{"compound": "Ni₃S₂ (nickel sulfide)", "space_group": "#155", "system": "(0001) surface, 4.8-Å-thick slab", "method": "RPBE", "density of states within about 0.2 eV of the Fermi level [states/eV per atom]": 1.285}
{"compound": "TiW₂CN₂(112̄0) surface", "space_group": "#187", "system": "4.3-Å-thick slab", "method": "r²SCAN", "density of states within about 0.2 eV of the Fermi level [states/eV per atom]": 0.684}
{"compound": "Mg-Ni-Ga compound MgNi₂Ga", "space_group": "#225", "system": "(110) surface, 6.2-Å-thick slab", "method": "GGA-PBEsol", "surface energy [J/m²]": 1.40}
{"compound": "HfN (hafnium nitride)", "space_group": "#194", "system": "(101̄0) surface, 10.8-Å-thick slab", "method": "GGA-PBEsol", "surface energy [J/m²]": 2.47}
{"compound": "HfZrTiGeO8", "space_group": "I-4", "method": "r²SCAN", "volume [Å³ per atom]": 10.5}
{"compound": "Li₃As (lithium arsenide)", "space_group": "#191", "system": "(112̄0) surface, 6.8-Å-thick slab", "method": "PBE+D3(BJ)", "electron affinity [eV]": 3.20}
{"compound": "HgZnTe₂ (mercury zinc telluride)", "space_group": "#160", "system": "(112̄0) surface, 6.7-Å-thick slab", "method": "GGA-PBEsol", "electron affinity [eV]": 3.98}
{"compound": "Zn-Pt compound ZnPt", "space_group": "#198", "system": "(001) surface, 7.3-Å-thick slab", "method": "GGA-PBEsol", "density of states within about 0.2 eV of the Fermi level [states/eV per atom]": 0.373}